When electrons in the conduction band of O3PbZr (Imma) is calculated with r2SCAN with spin–orbit coupling, the Seebeck coefficient at 600 K (doping 1e+18 per cm³) is -461 μV/K, the Seebeck coefficient at 600 K (doping 1e+19 per cm³) is -267 μV/K and the Seebeck coefficient at 600 K (doping 1e+20 per cm³) is -104 μV/K.
We ran HSE06 with spin–orbit coupling on p-type carriers in antiperovskite OSnSr3 (Pm-3m) and found that its Seebeck coefficient at 600 K (doping 1e+18 per cm³) is 12 μV/K, its Seebeck coefficient at 600 K (doping 1e+19 per cm³) is 101 μV/K and its Seebeck coefficient at 600 K (doping 1e+20 per cm³) is 76 μV/K.